First-principles data

PBEsol (partly with r²SCAN force constants) + T-matrix and Boltzmann transport gives the Li interstitial in 4H-silicon carbide (P6$_3$mc, hexagonal) (polytype 4H, defect charge +1, excl. free-carrier scattering, directional avg.) (remark: the same calculation in r2SCAN missed its lab check on dopants that give free carriers; the defect's scattering is probably a little low) a phononic thermal conductivity at 300 K with 1 × 10¹⁷ defects per cubic centimeter of 425 W m-1 K-1, a lattice component of the thermal conductivity at 300 K with 1 × 10¹⁸ defects per cm³ of 424 W m-1 K-1, a lattice heat conductivity for 1 × 10¹⁹ defects per cubic centimeter at 300 K of 413 W m-1 K-1, a k$_{ph}$ (300 K, defect conc. 1e20 cm⁻³) of 345 W m-1 K-1 and a κ$_{ph}$ (T = 300 K, n$_{def}$ = 1 × 10²¹ cm⁻³) of 198 W m-1 K-1.